DFT results

Within DFT (r2SCAN), an O atom (neighbours Zn at 1.95 Å (which has 4 O), In at 2.08 Å (5 O), In at 2.08 Å (5 O); 3.44 Å from the defect) at an O vacancy with one H 3.2 Å away (charge 0; as H on metal; the missing O was bonded to 3 In and 1 Ga; the metals nearest to the vacant site are In at 1.9 Å, Zn at 2.1 Å, In at 2.3 Å, Ga at 3.0 Å and Ga at 3.5 Å) in reduced-density amorphous InGaZnO₄ (ρ = 5.53 g cm⁻³) (remark: not checked against measurements; a learned potential made the glass; this form is never the stable one in HSE06) is found to have a ¹⁷O a_iso of -50.4 MHz, an oxygen-17 principal hyperfine parameter A of smallest magnitude of -40.1 MHz, a principal ¹⁷O hyperfine coupling constant of intermediate magnitude of -40.3 MHz and a ¹⁷O HFC tensor principal value of greatest magnitude of -70.8 MHz. Within HSE06 on r2SCAN geometries, an O atom (neighbours Ga at 1.87 Å (which has 4 O), Ga at 1.89 Å (4 O), Ga at 1.92 Å (3 O); 3.18 Å from the defect) at an O vacancy holding one H (charge 0; as H on metal; the missing O was bonded to 2 Ga and 1 Zn; nearest metals Ga at 1.8 Å, Ga at 2.0 Å, Zn at 2.4 Å, Ga at 3.6 Å and Ga at 3.6 Å) in amorphous Ga-Zn oxide (Ga:Zn = 2:1) (remark: not checked against measurements; a learned potential made the glass; it may ionize in a larger cell; this form is never the stable one in HSE06) is found to have a ¹⁷O a_iso of -97.0 MHz, an oxygen-17 principal hyperfine parameter A of smallest magnitude of -90.0 MHz, a principal ¹⁷O hyperfine coupling constant of intermediate magnitude of -90.0 MHz and a ¹⁷O HFC tensor principal value of greatest magnitude of -112 MHz.